Relaxed structures from a DFT study of an adlayer of atomic Si on Al/Cu-terminated θ-CuAl2(101)

They can include metastable forms and reference structures, such as a clean host or a free molecule. Learned potentials proposed many of the starting structures, and made any amorphous part.

A slab (Al48Cu24Si21), relaxed in rev-vdW-DF2 with the first 30 atoms held:
93
Lattice="12.0884 0 0 -3.0221 11.6434 0 0 0 22.5" pbc="T T F"
Al 3.979 2.763 6
Al 10.023 2.763 6
Al 0.957 6.644 6
Al 7.001 6.644 6
Al -2.065 10.525 6
Al 3.979 10.525 6
Cu 0 1.254 6.348
Cu 6.044 1.254 6.348
Cu 3.022 5.135 6.348
Cu 9.066 5.135 6.348
Cu 0 9.016 6.348
Cu 6.044 9.016 6.348
Al 0.957 3.626 6.696
Al 7.001 3.626 6.696
Al 3.979 7.507 6.696
Al 10.023 7.507 6.696
Al 0.957 11.388 6.696
Al 7.001 11.388 6.696
Al 2.065 1.235 7.896
Al 8.11 1.235 7.896
Al -0.957 5.116 7.896
Al 5.088 5.116 7.896
Al 2.065 8.997 7.896
Al 8.11 8.997 7.896
Cu 3.022 3.607 8.244
Cu 9.066 3.607 8.244
Cu 0 7.488 8.244
Cu 6.044 7.488 8.244
Cu 3.022 11.369 8.244
Cu 9.066 11.369 8.244
Al 11.093 2.091 8.538
Al 5.048 2.09 8.594
Al 2.063 5.966 8.565
Al 8.086 5.958 8.581
Al 5.046 9.842 8.568
Al -0.924 9.858 8.575
Al 0.962 3.519 9.748
Al 10.036 7.404 9.742
Al 7.007 11.351 9.701
Al 6.99 3.619 9.781
Al 3.955 7.465 9.793
Al 0.981 11.365 9.819
Cu 9.002 2.101 10.143
Cu 0.07 5.886 10.125
Cu 9.13 9.811 10.124
Cu 6.074 5.977 10.207
Cu 3.022 9.828 10.209
Cu 3.013 2.071 10.275
Al 4.085 4.429 10.421
Al 10.118 4.391 10.441
Al 1.038 8.302 10.423
Al 1.036 0.503 10.512
Al 6.946 0.604 10.486
Al 7.064 8.313 10.499
Al 11.11 1.982 11.529
Al 2.121 5.976 11.617
Al -0.844 9.725 11.588
Al 5.128 9.821 11.572
Al 5.11 2.079 11.727
Al 8.194 5.934 11.709
Cu 9.101 0.483 11.928
Cu 9.146 8.232 11.991
Cu 0.011 4.245 12.055
Cu 6.108 4.415 12.092
Cu 3.09 0.409 12.216
Al -0.707 6.971 12.157
Cu 2.984 8.286 12.234
Al 8.029 10.617 12.23
Al 2.399 3.388 12.347
Al 5.214 7.029 12.339
Al 8.18 2.867 12.441
Al 2.267 10.85 12.475
Si 9.98 4.816 13.209
Si 0.797 0.471 13.292
Si 4.536 11.41 13.69
Si 0.323 2.728 13.938
Si 8.021 8.713 14.031
Si 6.24 3.016 14.139
Si 1.583 6.965 14.069
Si -1.71 8.472 14.129
Si 4.601 9.005 14.108
Si -0.532 10.558 14.116
Si 9.596 0.858 14.214
Si 4.298 1.494 14.233
Si 3.147 5.205 14.324
Si 5.492 5.358 14.254
Si 2.305 9.177 14.517
Si -0.685 6.378 14.672
Si 8.367 11.011 14.838
Si 2.526 3.026 14.914
Si 10.195 3.057 14.943
Si 6.213 7.555 15.115
Si 1.216 11.07 15.642

A slab (Al48Cu24Si21), relaxed in rev-vdW-DF2 with the first 30 atoms held:
93
Lattice="12.0884 0 0 -3.0221 11.6434 0 0 0 22.5" pbc="T T F"
Al 3.979 2.763 6
Al 10.023 2.763 6
Al 0.957 6.644 6
Al 7.001 6.644 6
Al -2.065 10.525 6
Al 3.979 10.525 6
Cu 0 1.254 6.348
Cu 6.044 1.254 6.348
Cu 3.022 5.135 6.348
Cu 9.066 5.135 6.348
Cu 0 9.016 6.348
Cu 6.044 9.016 6.348
Al 0.957 3.626 6.696
Al 7.001 3.626 6.696
Al 3.979 7.507 6.696
Al 10.023 7.507 6.696
Al 0.957 11.388 6.696
Al 7.001 11.388 6.696
Al 2.065 1.235 7.896
Al 8.11 1.235 7.896
Al -0.957 5.116 7.896
Al 5.088 5.116 7.896
Al 2.065 8.997 7.896
Al 8.11 8.997 7.896
Cu 3.022 3.607 8.244
Cu 9.066 3.607 8.244
Cu 0 7.488 8.244
Cu 6.044 7.488 8.244
Cu 3.022 11.369 8.244
Cu 9.066 11.369 8.244
Al 11.12 2.091 8.543
Al 5.072 2.097 8.619
Al 2.064 5.972 8.58
Al 8.089 5.965 8.578
Al 5.033 9.81 8.568
Al -0.913 9.894 8.576
Al 10.042 7.425 9.745
Al 7.004 11.324 9.694
Al 0.972 3.576 9.752
Al 7.027 3.614 9.818
Al 3.957 7.477 9.822
Al 0.984 11.362 9.881
Cu 9.12 9.797 10.1
Cu 9.091 2.067 10.156
Cu 0.035 5.958 10.168
Cu 6.054 5.957 10.183
Cu 3.023 9.833 10.216
Cu 3.033 2.083 10.276
Al 1.071 0.532 10.444
Al 7.035 0.573 10.438
Al 4.007 4.461 10.42
Al 10.032 4.441 10.453
Al 7.055 8.287 10.479
Al 0.966 8.369 10.518
Al 11.231 1.979 11.534
Al 5.148 2.103 11.642
Al 5.164 9.81 11.573
Al 8.158 5.887 11.688
Al 2.072 5.977 11.666
Al -0.951 9.778 11.652
Cu 9.165 0.436 11.967
Cu -0.05 4.31 11.977
Cu 9.107 8.168 11.954
Cu 5.98 4.44 12.085
Cu 2.992 8.343 12.225
Al 8.304 10.805 12.159
Cu 3.117 0.452 12.275
Al 8.097 2.801 12.32
Al 5.244 7.059 12.312
Al 2.239 3.25 12.413
Al -0.809 6.858 12.357
Al 2.432 10.984 12.407
Si 7.483 0.582 13.672
Si 7.707 8.6 13.791
Si 0.101 2.894 13.979
Si 8.495 4.707 13.974
Si 10.817 4.834 14.02
Si 1.487 7.294 14.022
Si 4.657 9.044 14.045
Si 6.419 10.769 14.034
Si -1.423 10.926 14.037
Si 5.743 3.18 14.133
Si 3.793 1.901 14.207
Si 2.796 5.352 14.171
Si 5.122 5.417 14.224
Si -2.042 8.62 14.178
Si 11.65 0.523 14.323
Si 2.404 9.389 14.536
Si 0.829 11.241 14.617
Si 7.834 2.599 14.984
Si -0.594 6.895 15.061
Si 6.076 7.419 15.056
Si 2.121 3.306 15.172

A slab (Al48Cu24Si24), relaxed in rev-vdW-DF2 with the first 30 atoms held:
96
Lattice="12.0884 0 0 -3.0221 11.6434 0 0 0 22.5" pbc="T T F"
Al 3.979 2.763 6
Al 10.023 2.763 6
Al 0.957 6.644 6
Al 7.001 6.644 6
Al -2.065 10.525 6
Al 3.979 10.525 6
Cu 0 1.254 6.348
Cu 6.044 1.254 6.348
Cu 3.022 5.135 6.348
Cu 9.066 5.135 6.348
Cu 0 9.016 6.348
Cu 6.044 9.016 6.348
Al 0.957 3.626 6.696
Al 7.001 3.626 6.696
Al 3.979 7.507 6.696
Al 10.023 7.507 6.696
Al 0.957 11.388 6.696
Al 7.001 11.388 6.696
Al 2.065 1.235 7.896
Al 8.11 1.235 7.896
Al -0.957 5.116 7.896
Al 5.088 5.116 7.896
Al 2.065 8.997 7.896
Al 8.11 8.997 7.896
Cu 3.022 3.607 8.244
Cu 9.066 3.607 8.244
Cu 0 7.488 8.244
Cu 6.044 7.488 8.244
Cu 3.022 11.369 8.244
Cu 9.066 11.369 8.244
Al 5.079 2.102 8.587
Al 11.121 2.091 8.562
Al 2.046 5.963 8.556
Al 8.095 5.979 8.559
Al 5.042 9.835 8.574
Al -0.935 9.864 8.581
Al 7.006 11.341 9.723
Al 0.96 3.561 9.813
Al 6.974 3.609 9.789
Al 3.979 7.45 9.831
Al 10.05 7.412 9.779
Al 0.987 11.377 9.775
Cu 9.109 9.784 10.147
Cu 3.035 2.09 10.207
Cu 9.046 2.07 10.152
Cu 0.023 5.939 10.205
Cu 6.042 5.991 10.162
Cu 3.03 9.788 10.208
Al 10.144 4.376 10.344
Al 4.083 4.46 10.385
Al 7.003 8.404 10.415
Al 1.008 0.538 10.454
Al 6.972 0.56 10.496
Al 0.977 8.271 10.466
Al 8.09 5.808 11.536
Al 2.12 5.943 11.544
Al -0.962 9.781 11.622
Al 5.177 2.061 11.724
Al 5.071 9.903 11.654
Al 11.136 2 11.783
Cu 9.117 0.496 11.979
Cu 9.019 8.113 12.019
Cu 3.151 0.489 12.105
Cu 0.071 4.309 12.16
Cu 5.915 4.545 12.181
Cu 3.158 8.156 12.253
Al 1.732 10.218 12.267
Al 8.044 10.612 12.26
Al 7.831 2.801 12.361
Al 2.654 3.385 12.364
Al 5.554 7.23 12.4
Al -0.795 6.87 12.47
Si 9.842 4.419 12.863
Si 1.013 0.473 13.075
Si 9.061 6.468 13.9
Si 0.724 2.742 13.96
Si -1.281 9.124 14.037
Si 4.912 11.553 13.986
Si 2.547 6.482 14.051
Si 9.996 0.984 14.179
Si 4.178 1.122 14.184
Si 4.278 4.837 14.156
Si 8.3 8.971 14.163
Si 4.611 9.219 14.223
Si 6.461 1.716 14.275
Si 0.441 5.45 14.348
Si 6.709 5.36 14.356
Si 2.389 8.786 14.644
Si 0.663 10.439 14.635
Si 6.373 7.74 14.821
Si 9.597 3.203 14.898
Si 8.788 11.25 14.88
Si 2.985 3.014 14.973
Si -1.096 7.064 15.205
Si 7.344 3.449 15.707
Si -0.278 3.683 15.881

A slab (Al48Cu24Si24), relaxed in rev-vdW-DF2 with the first 30 atoms held:
96
Lattice="12.0884 0 0 -3.0221 11.6434 0 0 0 22.5" pbc="T T F"
Al 3.979 2.763 6
Al 10.023 2.763 6
Al 0.957 6.644 6
Al 7.001 6.644 6
Al -2.065 10.525 6
Al 3.979 10.525 6
Cu 0 1.254 6.348
Cu 6.044 1.254 6.348
Cu 3.022 5.135 6.348
Cu 9.066 5.135 6.348
Cu 0 9.016 6.348
Cu 6.044 9.016 6.348
Al 0.957 3.626 6.696
Al 7.001 3.626 6.696
Al 3.979 7.507 6.696
Al 10.023 7.507 6.696
Al 0.957 11.388 6.696
Al 7.001 11.388 6.696
Al 2.065 1.235 7.896
Al 8.11 1.235 7.896
Al -0.957 5.116 7.896
Al 5.088 5.116 7.896
Al 2.065 8.997 7.896
Al 8.11 8.997 7.896
Cu 3.022 3.607 8.244
Cu 9.066 3.607 8.244
Cu 0 7.488 8.244
Cu 6.044 7.488 8.244
Cu 3.022 11.369 8.244
Cu 9.066 11.369 8.244
Al 2.026 5.953 8.548
Al 11.096 2.048 8.594
Al 5.095 2.101 8.584
Al 8.11 6.006 8.55
Al 5.077 9.83 8.556
Al -0.988 9.868 8.591
Al 0.909 3.585 9.719
Al 7.017 3.625 9.776
Al 3.98 7.435 9.752
Al 10.029 7.473 9.837
Al 0.953 11.341 9.816
Al 7.014 11.313 9.781
Cu 3.052 2.022 10.134
Cu 6.048 5.968 10.13
Cu 3.011 9.761 10.135
Cu 9.061 2.062 10.204
Cu -0.022 5.952 10.178
Cu 9.093 9.821 10.259
Al 7.026 0.506 10.378
Al 10.084 4.402 10.42
Al 3.964 4.581 10.412
Al 1.018 0.561 10.483
Al 0.995 8.298 10.469
Al 7.062 8.357 10.457
Al 5.076 2.384 11.525
Al 8.156 5.927 11.544
Al 5.046 9.739 11.518
Al 2.034 5.933 11.624
Al 11.161 2.044 11.666
Al -0.931 9.752 11.696
Cu 8.982 0.433 12.035
Al 2.204 3.147 12.078
Cu 6.078 4.557 12.148
Cu 3.115 8.089 12.115
Cu 3.073 0.572 12.25
Cu 0.047 4.421 12.208
Cu 8.981 8.218 12.23
Al 1.897 10.363 12.27
Al 7.983 2.88 12.389
Al -0.707 6.983 12.412
Al 5.54 7.097 12.396
Al 8.308 10.955 12.374
Si 6.279 0.735 12.867
Si 9.917 4.449 13.036
Si 4.368 4.433 13.831
Si 5.757 10.458 13.849
Si 2.949 6.368 14.021
Si 9.236 6.559 13.991
Si -0.955 10.804 14.102
Si 11.295 1.606 14.209
Si 7.086 5.392 14.207
Si 7.761 9.174 14.151
Si 3.113 2.454 14.287
Si 4.13 8.529 14.283
Si -0.099 8.582 14.287
Si 8.202 1.028 14.437
Si 0.906 3.218 14.377
Si 0.694 5.57 14.368
Si 4.189 0.28 14.54
Si 2.018 9.551 14.648
Si 9.488 2.995 14.943
Si 6.205 7.529 14.948
Si 8.967 11.09 14.955
Si 6.031 1.729 15.117
Si -1.025 6.802 15.592
Si 5.84 4.053 15.753

A slab (Al48Cu24Si24), relaxed in rev-vdW-DF2 with the first 30 atoms held:
96
Lattice="12.0884 0 0 -3.0221 11.6434 0 0 0 22.5" pbc="T T F"
Al 3.979 2.763 6
Al 10.023 2.763 6
Al 0.957 6.644 6
Al 7.001 6.644 6
Al -2.065 10.525 6
Al 3.979 10.525 6
Cu 0 1.254 6.348
Cu 6.044 1.254 6.348
Cu 3.022 5.135 6.348
Cu 9.066 5.135 6.348
Cu 0 9.016 6.348
Cu 6.044 9.016 6.348
Al 0.957 3.626 6.696
Al 7.001 3.626 6.696
Al 3.979 7.507 6.696
Al 10.023 7.507 6.696
Al 0.957 11.388 6.696
Al 7.001 11.388 6.696
Al 2.065 1.235 7.896
Al 8.11 1.235 7.896
Al -0.957 5.116 7.896
Al 5.088 5.116 7.896
Al 2.065 8.997 7.896
Al 8.11 8.997 7.896
Cu 3.022 3.607 8.244
Cu 9.066 3.607 8.244
Cu 0 7.488 8.244
Cu 6.044 7.488 8.244
Cu 3.022 11.369 8.244
Cu 9.066 11.369 8.244
Al 5.088 2.116 8.573
Al 11.122 2.088 8.567
Al 2.048 5.975 8.554
Al 8.085 5.971 8.556
Al 5.036 9.841 8.578
Al -0.922 9.864 8.592
Al 10.049 7.41 9.736
Al 7.003 11.348 9.733
Al 0.959 3.564 9.797
Al 6.987 3.601 9.809
Al 3.964 7.483 9.828
Al 0.998 11.373 9.805
Cu 9.121 9.797 10.142
Cu 3.054 2.107 10.186
Cu 9.069 2.065 10.175
Cu 0.038 5.933 10.187
Cu 6.044 6.012 10.175
Cu 3.007 9.825 10.252
Al 1.014 0.574 10.439
Al 10.162 4.364 10.363
Al 4.101 4.475 10.377
Al 6.996 8.403 10.431
Al 7.008 0.551 10.497
Al 0.958 8.324 10.464
Al 2.13 5.976 11.523
Al 8.101 5.79 11.573
Al 5.219 2.081 11.689
Al -1.002 9.809 11.676
Al 5.078 9.914 11.675
Al 11.134 2.044 11.819
Cu 9.057 8.079 11.939
Cu 9.15 0.508 12.041
Cu 3.154 0.561 12.078
Cu 0.115 4.347 12.197
Cu 5.945 4.543 12.165
Cu 3.073 8.211 12.223
Al 8.069 10.599 12.213
Al 2.632 3.399 12.315
Al 7.881 2.827 12.386
Al -0.749 6.921 12.389
Al 5.496 7.237 12.411
Al 1.575 10.229 12.482
Si 9.911 4.46 12.923
Si 0.992 0.564 13.031
Si 9.153 6.622 13.927
Si 0.807 2.774 14.037
Si 2.595 6.498 14.046
Si 8.01 8.81 13.954
Si 4.337 4.823 14.089
Si 5.016 11.524 14.075
Si 4.288 0.949 14.155
Si 4.608 9.208 14.22
Si -0.841 9.626 14.217
Si 10.156 0.853 14.276
Si 6.538 1.671 14.255
Si 6.814 5.327 14.309
Si 0.459 5.533 14.409
Si 2.39 8.823 14.588
Si 9.024 10.888 14.735
Si 3.131 2.929 14.849
Si 9.698 3.123 14.91
Si 6.234 7.642 14.895
Si -0.925 7.363 14.964
Si 0.959 10.542 15.453
Si 7.43 3.406 15.667
Si -0.249 3.751 15.911

A slab (Al48Cu24Si24), relaxed in rev-vdW-DF2 with the first 30 atoms held:
96
Lattice="12.0884 0 0 -3.0221 11.6434 0 0 0 22.5" pbc="T T F"
Al 3.979 2.763 6
Al 10.023 2.763 6
Al 0.957 6.644 6
Al 7.001 6.644 6
Al -2.065 10.525 6
Al 3.979 10.525 6
Cu 0 1.254 6.348
Cu 6.044 1.254 6.348
Cu 3.022 5.135 6.348
Cu 9.066 5.135 6.348
Cu 0 9.016 6.348
Cu 6.044 9.016 6.348
Al 0.957 3.626 6.696
Al 7.001 3.626 6.696
Al 3.979 7.507 6.696
Al 10.023 7.507 6.696
Al 0.957 11.388 6.696
Al 7.001 11.388 6.696
Al 2.065 1.235 7.896
Al 8.11 1.235 7.896
Al -0.957 5.116 7.896
Al 5.088 5.116 7.896
Al 2.065 8.997 7.896
Al 8.11 8.997 7.896
Cu 3.022 3.607 8.244
Cu 9.066 3.607 8.244
Cu 0 7.488 8.244
Cu 6.044 7.488 8.244
Cu 3.022 11.369 8.244
Cu 9.066 11.369 8.244
Al 2.043 5.962 8.537
Al 5.087 2.134 8.555
Al 11.106 2.057 8.578
Al 8.079 5.974 8.557
Al -0.996 9.847 8.578
Al 5.075 9.829 8.568
Al 0.939 3.577 9.749
Al 7.019 3.599 9.811
Al 4.024 7.379 9.753
Al 10.006 7.43 9.824
Al 0.972 11.343 9.778
Al 7.008 11.335 9.764
Cu 3.036 2.094 10.17
Cu 9.071 2.079 10.182
Cu 6.089 5.894 10.19
Cu 0.015 5.972 10.154
Cu 3.035 9.813 10.196
Cu 9.055 9.798 10.211
Al 7.024 0.618 10.293
Al 1.004 0.561 10.437
Al 1.035 8.297 10.413
Al 4.031 4.494 10.487
Al 10.06 4.451 10.459
Al 7.124 8.258 10.509
Al 5.157 9.727 11.546
Al 5.05 2.113 11.638
Al 11.174 2.056 11.591
Al 2.088 5.973 11.645
Al -0.96 9.819 11.578
Al 8.154 5.895 11.729
Cu 3.071 0.5 12.025
Cu 8.938 0.471 12.035
Cu 0.073 4.381 12.005
Cu 3.259 8.137 12.001
Al 2.3 3.238 12.281
Cu 6.039 4.391 12.333
Al -0.638 7.061 12.335
Cu 9.189 8.226 12.265
Al 8.314 11.004 12.3
Al 8.205 2.968 12.382
Al 5.532 6.999 12.434
Al 1.663 10.059 12.445
Si 6.46 0.246 12.688
Si 10.124 4.542 13.173
Si 6.054 10.6 13.842
Si 2.949 6.854 14.001
Si -0.739 11.084 14.02
Si 6.025 2.565 14.078
Si 4.333 4.92 14.124
Si 3.909 1.274 14.222
Si 11.352 1.773 14.151
Si 9.514 6.632 14.194
Si 4.235 8.941 14.163
Si 8.049 9.277 14.168
Si 0.471 3.811 14.344
Si 7.237 5.741 14.263
Si 8.009 1.111 14.407
Si 0.641 7.146 14.499
Si 2.762 3.299 14.758
Si 0.754 9.473 14.825
Si 9.151 11.289 14.843
Si 2.725 10.784 14.905
Si 9.451 2.984 14.958
Si 6.281 7.849 14.957
Si -0.731 5.58 15.668
Si 6.048 4.348 15.779

A slab (Al48Cu24Si24), relaxed in rev-vdW-DF2 with the first 30 atoms held:
96
Lattice="12.0884 0 0 -3.0221 11.6434 0 0 0 22.5" pbc="T T F"
Al 3.979 2.763 6
Al 10.023 2.763 6
Al 0.957 6.644 6
Al 7.001 6.644 6
Al -2.065 10.525 6
Al 3.979 10.525 6
Cu 0 1.254 6.348
Cu 6.044 1.254 6.348
Cu 3.022 5.135 6.348
Cu 9.066 5.135 6.348
Cu 0 9.016 6.348
Cu 6.044 9.016 6.348
Al 0.957 3.626 6.696
Al 7.001 3.626 6.696
Al 3.979 7.507 6.696
Al 10.023 7.507 6.696
Al 0.957 11.388 6.696
Al 7.001 11.388 6.696
Al 2.065 1.235 7.896
Al 8.11 1.235 7.896
Al -0.957 5.116 7.896
Al 5.088 5.116 7.896
Al 2.065 8.997 7.896
Al 8.11 8.997 7.896
Cu 3.022 3.607 8.244
Cu 9.066 3.607 8.244
Cu 0 7.488 8.244
Cu 6.044 7.488 8.244
Cu 3.022 11.369 8.244
Cu 9.066 11.369 8.244
Al 5.044 2.081 8.544
Al 11.117 2.084 8.567
Al 2.04 5.959 8.596
Al 8.102 5.965 8.604
Al -0.983 9.833 8.567
Al 5.085 9.849 8.559
Al 6.987 3.557 9.73
Al 0.947 3.602 9.768
Al 3.966 7.47 9.767
Al 10.001 7.475 9.816
Al 0.945 11.325 9.799
Al 7.005 11.306 9.799
Cu 3.007 2.039 10.133
Cu 9.09 1.991 10.118
Cu 3.033 9.818 10.148
Cu 6.061 5.943 10.185
Cu -0.032 5.95 10.206
Cu 9.057 9.806 10.161
Al 0.962 0.588 10.446
Al 7.03 0.566 10.446
Al 9.996 4.438 10.418
Al 7.08 8.275 10.44
Al 3.969 4.439 10.476
Al 1.043 8.258 10.455
Al -0.993 9.831 11.547
Al 5.056 2.018 11.646
Al 5.086 9.802 11.551
Al 11.09 2.05 11.677
Al 2.047 5.917 11.697
Al 7.964 5.979 11.92
Cu 6.013 4.255 12.003
Cu 3.073 0.518 12.145
Cu -0.041 4.33 12.119
Cu 9.144 0.459 12.221
Al 8.143 2.882 12.178
Cu 2.984 8.362 12.216
Al 2.197 3.069 12.257
Al 4.883 6.622 12.311
Cu 9.005 8.381 12.316
Al 2.159 10.821 12.317
Al -0.981 6.857 12.362
Al 8.232 10.794 12.351
Si 9.876 4.635 13.003
Si 0.953 0.777 13.143
Si 6.694 8.38 13.079
Si 0.743 8.711 13.133
Si 7.018 0.622 13.231
Si 6.437 2.83 14.098
Si 0.254 2.897 14.075
Si 5.013 4.769 14.129
Si 5.77 10.423 14.128
Si -0.361 10.694 14.13
Si 4.293 1.542 14.264
Si 10.33 1.529 14.267
Si 1.898 5.818 14.271
Si 2.944 3.649 14.545
Si 3.524 7.573 14.482
Si 9.772 7.56 14.534
Si 9.421 9.95 14.484
Si 3.367 9.98 14.497
Si 8.174 5.802 14.58
Si 8.76 3.39 14.763
Si 5.88 6.891 14.845
Si 0.05 7.26 14.826
Si 1.476 11.203 15.626
Si 7.529 11.153 15.614

A slab (Al48Cu24Si24), relaxed in rev-vdW-DF2 with the first 30 atoms held:
96
Lattice="12.0884 0 0 -3.0221 11.6434 0 0 0 22.5" pbc="T T F"
Al 3.979 2.763 6
Al 10.023 2.763 6
Al 0.957 6.644 6
Al 7.001 6.644 6
Al -2.065 10.525 6
Al 3.979 10.525 6
Cu 0 1.254 6.348
Cu 6.044 1.254 6.348
Cu 3.022 5.135 6.348
Cu 9.066 5.135 6.348
Cu 0 9.016 6.348
Cu 6.044 9.016 6.348
Al 0.957 3.626 6.696
Al 7.001 3.626 6.696
Al 3.979 7.507 6.696
Al 10.023 7.507 6.696
Al 0.957 11.388 6.696
Al 7.001 11.388 6.696
Al 2.065 1.235 7.896
Al 8.11 1.235 7.896
Al -0.957 5.116 7.896
Al 5.088 5.116 7.896
Al 2.065 8.997 7.896
Al 8.11 8.997 7.896
Cu 3.022 3.607 8.244
Cu 9.066 3.607 8.244
Cu 0 7.488 8.244
Cu 6.044 7.488 8.244
Cu 3.022 11.369 8.244
Cu 9.066 11.369 8.244
Al 5.052 2.081 8.55
Al 11.096 2.081 8.55
Al 2.052 5.972 8.606
Al 8.096 5.972 8.606
Al -0.974 9.831 8.564
Al 5.07 9.831 8.564
Al 0.921 3.589 9.723
Al 6.965 3.589 9.723
Al 3.97 7.473 9.812
Al 10.014 7.473 9.812
Al 0.953 11.317 9.796
Al 6.997 11.317 9.796
Cu 3.011 2.01 10.104
Cu 9.055 2.01 10.104
Cu 0.002 5.954 10.218
Cu 6.046 5.954 10.218
Cu 3.028 9.822 10.157
Cu 9.072 9.822 10.157
Al 3.964 4.434 10.411
Al 10.008 4.434 10.411
Al 0.956 0.591 10.456
Al 7 0.591 10.456
Al 1.063 8.269 10.46
Al 7.107 8.269 10.46
Al -0.958 9.835 11.545
Al 5.086 9.835 11.545
Al 5.027 2.039 11.664
Al 11.071 2.039 11.664
Al 1.948 6.003 11.902
Al 7.992 6.003 11.902
Cu 3.08 0.5 12.147
Cu 9.124 0.5 12.147
Cu -0.043 4.287 12.071
Cu 6.001 4.287 12.071
Al 2.073 2.922 12.171
Al 8.117 2.922 12.171
Cu 3.016 8.414 12.281
Cu 9.06 8.414 12.281
Al -0.991 6.832 12.362
Al 5.053 6.832 12.362
Al 2.21 10.86 12.35
Al 8.255 10.86 12.35
Si 3.84 4.622 12.999
Si 9.884 4.622 12.999
Si 0.764 8.675 13.125
Si 6.808 8.675 13.125
Si 0.996 0.737 13.256
Si 7.04 0.737 13.256
Si 0.354 2.933 14.076
Si 6.398 2.933 14.076
Si -0.278 10.669 14.155
Si 5.767 10.669 14.155
Si 4.338 1.552 14.285
Si 10.382 1.552 14.285
Si 2.031 5.813 14.525
Si 8.075 5.813 14.525
Si 3.672 7.568 14.508
Si 9.716 7.568 14.508
Si 3.424 9.994 14.508
Si 9.468 9.994 14.508
Si 2.729 3.43 14.756
Si 8.774 3.43 14.756
Si 0.02 7.221 14.788
Si 6.064 7.221 14.788
Si 1.537 11.215 15.658
Si 7.581 11.215 15.658

A slab (Al48Cu24Si24), relaxed in rev-vdW-DF2 with the first 30 atoms held:
96
Lattice="12.0884 0 0 -3.0221 11.6434 0 0 0 22.5" pbc="T T F"
Al 3.979 2.763 6
Al 10.023 2.763 6
Al 0.957 6.644 6
Al 7.001 6.644 6
Al -2.065 10.525 6
Al 3.979 10.525 6
Cu 0 1.254 6.348
Cu 6.044 1.254 6.348
Cu 3.022 5.135 6.348
Cu 9.066 5.135 6.348
Cu 0 9.016 6.348
Cu 6.044 9.016 6.348
Al 0.957 3.626 6.696
Al 7.001 3.626 6.696
Al 3.979 7.507 6.696
Al 10.023 7.507 6.696
Al 0.957 11.388 6.696
Al 7.001 11.388 6.696
Al 2.065 1.235 7.896
Al 8.11 1.235 7.896
Al -0.957 5.116 7.896
Al 5.088 5.116 7.896
Al 2.065 8.997 7.896
Al 8.11 8.997 7.896
Cu 3.022 3.607 8.244
Cu 9.066 3.607 8.244
Cu 0 7.488 8.244
Cu 6.044 7.488 8.244
Cu 3.022 11.369 8.244
Cu 9.066 11.369 8.244
Al 5.021 2.045 8.595
Al 11.146 2.083 8.577
Al 2.084 6.012 8.617
Al 8.099 5.985 8.559
Al 5.065 9.841 8.564
Al -0.934 9.869 8.59
Al 6.99 3.546 9.738
Al 7.014 11.3 9.73
Al 0.957 3.604 9.795
Al 10.021 7.431 9.8
Al 3.993 7.493 9.851
Al 0.989 11.355 9.89
Cu 9.083 2.034 10.129
Cu 6.03 5.948 10.121
Cu 9.122 9.782 10.122
Cu 0.029 5.982 10.183
Cu 3.074 9.827 10.19
Cu 2.98 2.036 10.257
Al 4.04 4.401 10.299
Al 10.035 4.456 10.362
Al 1.012 0.525 10.453
Al 7.061 0.537 10.503
Al 7.056 8.331 10.484
Al 1.011 8.403 10.488
Al 11.203 2.038 11.623
Al 7.994 5.947 11.638
Al 5.065 2.011 11.731
Al 1.999 6.057 11.731
Al -0.931 9.834 11.661
Al 5.205 9.816 11.653
Cu 9.224 0.482 12.048
Cu 6.019 4.294 11.953
Cu -0.113 4.431 12.074
Cu 9.123 8.227 12.122
Cu 3.119 8.384 12.238
Al 8.327 10.805 12.21
Cu 3.143 0.453 12.316
Al 7.93 2.735 12.381
Al 1.764 2.805 12.437
Al 5.048 6.741 12.363
Al -0.667 7.076 12.361
Al 2.325 10.808 12.366
Si 3.709 4.478 12.756
Si 9.71 4.506 12.852
Si 7.239 0.479 13.498
Si 7.095 7.753 13.461
Si -1.34 10.733 14.032
Si 0.73 1.237 14.094
Si 10.43 1.314 14.072
Si 2.058 7.144 14.16
Si 4.929 8.814 14.196
Si 6.213 10.913 14.242
Si 4.64 1.737 14.344
Si 6.325 4.582 14.281
Si 8.327 5.829 14.38
Si 8.511 9.5 14.406
Si -0.317 4.345 14.481
Si 9.91 7.583 14.502
Si 2.592 9.401 14.544
Si 0.927 11.139 14.64
Si 4.116 5.79 14.745
Si 3.156 3.514 14.888
Si -0.087 6.657 14.929
Si 6.94 2.336 14.988
Si 9.492 3.338 14.969
Si 1.056 2.905 15.795
